r²SCAN predicts that an ordered substitutional alloy with W occupying 1/16 of the Ru sites in Ru in P6_3/mmc (P-6m2 Ru15W cell, zero net charge, [0001] tensile loading, transverse and shear stresses relaxed) has a transverse strain (perpendicular to the load and to [2-1-10], at 11.9% tensile strain) of -2.1 %, a transverse strain (perpendicular to the load and to [2-1-10], at 12.5% tensile strain) of -2.2 %, a transverse strain (perpendicular to the load and to [2-1-10], at 12.8% tensile strain) of -2.3 %, a transverse strain (perpendicular to the load and to [2-1-10], at 13.1% tensile strain) of -2.4 %, a transverse strain (perpendicular to the load and to [2-1-10], at 13.4% tensile strain) of -2.4 % and a transverse strain (perpendicular to the load and to [2-1-10], at 13.8% tensile strain) of -2.5 %.